DFT results

Q: What does r2SCAN meta-GGA give for LiGaGe-type ZnLiSb (6 GPa)?
A: The reciprocal of the direction-averaged inverse hole effective mass is 0.182 m_0.

Q: What does r2SCAN meta-GGA give for MgSiSb<sub>2</sub>O<sub>8</sub> (Amm2, no. 38) (remark: doubtful)?
A: The reciprocal of the direction-averaged inverse hole effective mass is 2.091 m_0.